Simulation summary

a-Al2O3 surface, no adsorbates, ligand transfer O* + TiF4 → O-TiF3* + F*, which hands F to a top Al atom (originally bonded to 3 O), 1.11 nm² cell; rev-vdW-DF2//r²SCAN+rVV10 (remark: not checked against measurements; a higher saddle may lie on the way; includes a rearrangement of the surface; one patch of a glass that a learned potential made); activation barrier in the reverse direction: 0.56 eV
shorted FeCAP made of (001)-oriented Pca21 Hf0.5Zr0.5O2 and Mo(110) electrodes, 8 cation planes thick, ordered alloy, at +2% biaxial strain, bcc Mo strained to fit the film, abrupt single-domain model, polarization counted from cubic fluorite; RPBE on r²SCAN+rVV10 geometries (remark: the same calculation in r2SCAN+rVV10 missed its lab check; includes any change in the interface's bonding); electron barrier change ΔΦn upon polarization switching (away from the electrode minus toward it): -0.15 eV
OH⁻-induced rupture of the Ge–Ge bond in the model germanium cluster GeH2(OH)-GeH3 in water with N(CH3)4⁺ present, 3 further explicit waters, etchant at 1 mol/L, its parts already together, associative path; PBE0-D3(BJ)/SMD//B3LYP-D4 (remark: this method missed its lab check; the change with temperature is unreliable; ωB97M-V's barriers for Ge and SiGe are far above those from measured etch rates); log10 k (Eyring, per bond, k in s⁻¹, 80 °C, 1 M preassociated etchant): 1.5
cubic Sc2O3 in Ia-3, Zr_Sc-N_O associate, charge 0, C1 symmetry, local vibrational mode: the only one; r²SCAN (remark: its lab check passed, but had no case like this); harmonic wavenumber shift Δν for ¹⁵N-for-¹⁴N substitution at the defect's nitrogen atom: -15.3 cm-1
aluminum adatom on niobium (110); transition-state theory on r²SCAN+rVV10 (remark: this method missed its lab check on barriers); site-to-site jump frequency per path along the easiest direction at 25 °C: 5.3e+07 s⁻¹; site-to-site jump frequency per path along the easiest direction at 100 °C: 5e+08 s⁻¹; site-to-site jump frequency per path along the easiest direction at 250 °C: 6.5e+09 s⁻¹; site-to-site jump frequency per path along the easiest direction at 400 °C: 2.7e+10 s⁻¹
AlN, Ca_Al-B_Al associate, charge +1, spin 1, about C1 symmetry, nucleus: N with 3 Al at 1.88 to 1.95 Å and 1 Ca at 2.92 Å, with the most spin; HSE; a_iso(¹⁴N): 13.2 MHz; dipolar hyperfine coupling T of ¹⁴N (A∥ = A_iso + 2T): 18.3 MHz; ¹⁴N quadrupole coupling constant e²qQ/h: 5.46 MHz; EFG asymmetry parameter η: 0.09; Voronoi spin population of the atom: 0.825 electrons; s-projected spin magnetization within the atom's PAW sphere: 0.020 electrons
bixbyite In2O3 in Ia-3, Cd on In's site, on the In site with 6 O neighbours at a mean 2.19 Å, net spin 1 μB at charge 0 and 0 μB at charge -1; r²SCAN (remark: this method missed its lab check); (0/1-) level relative to the valence band maximum: 0.57 eV; (0/1-) level's depth below the conduction band minimum: 1.10 eV
model structure 2 for the SiO2-on-Si(001) system, Si atom (bonded to 1 O at 1.68 Å and 3 Si at 2.36 to 2.38 Å; 1.9 Å from the defect's centre; 2.6 Å into the Si from the interface) at a regular Si-Si bond with added Cl (charge 0; spin moment 1 μB; 1.0 Å into the Si from the interface) in a stack; r²SCAN ΔSCF on HSE06 geometries (remark: atoms' shifts narrowly missed their lab check; one small model of the interface; the mean of any spin-split line; the named bond stays whole, and another breaks; the frozen core made Si's shifts 12% too large in test molecules); ΔBE(Si 2p) vs. the interior mean of defect-free Si: 1.11 eV